formula & theory & remark & result \\
\hline
melt-quenched amorphous silicon boron sodium oxide (B/(Si+B+Na) = 0.37, Na/(Si+B+Na) = 0.25) & DFT (r2SCAN) & a learned potential made the glass & static relative permittivity 4.91 \\
amorphous B59Si41 oxide & r2SCAN+rVV10 & a learned potential made the glass & density 1.997 g/cc; elastic modulus (E) 31.4 GPa; mean cation coordination number 3.40; average bond length 1.487 Å; formation energy -2.71 eV/atom \\
melt-quenched amorphous silicon boron oxide (B/(Si+B) = 0.29) & r2SCAN with HSE06's shift & a learned potential made the glass & theoretical optical band gap (Tauc) 8.21 eV; real part of the refractive index at 633 nm 1.457 \\
amorphous Si64Al31Na5 oxide & DFT (r2SCAN) & a learned potential made the glass & static relative permittivity 5.10 \\
melt-quenched amorphous C-B-N (30 at.% B and 17 at.% N, balance C, density 2.332 g/cm³) & r2SCAN+rVV10 & a learned potential made the glass & elastic modulus (E) 258 GPa; average CN 3.22; average bond length 1.496 Å; formation energy 0.0735 eV/atom; mean normal stress (positive in compression) 2.5 GPa \\
melt-quenched amorphous B-Y-O (cation ratio B:Y = 68:32) & DFT (r2SCAN) & a learned potential made the glass & static relative permittivity 8.54 \\
amorphous Hf88Si12 oxynitride with 50% N & r2SCAN+rVV10 & a learned potential made the glass & density 9.506 g/cc; elastic modulus (E) 170 GPa; mean cation coordination number 5.76; average bond length 2.106 Å; formation energy -2.61 eV/atom \\
amorphous Si62Mg29B9 oxynitride with 38% N & r2SCAN+rVV10 & a learned potential made the glass & average bond length 1.796 Å; formation energy -2.19 eV/atom \\